Computed values

r²SCAN gives a free-standing 3.22 nm thick (010) film of ZrSi2 (Cmcm) (21 atomic layers, both faces Si-terminated and cut 2.14 Å above the next Zr layer, 300 K, current along [100]) (remark: not checked against measurements) a ballistic conductance per width of 14.2 G₀/nm, a ballistic conductance per cross-sectional area of 0.342 ×10¹⁵ S/m², a ratio to the bulk's ballistic conductance per area of 1.03 and a ratio to the bulk's conductivity (at the same constant relaxation time) of 0.858.